* tetragonal ordered SrHf0.5Ti0.5O3 (#87), +1.5% shear deformation between [001] and [110]: r2SCAN (remark: doubtful) average electron effective mass 0.81 mₑ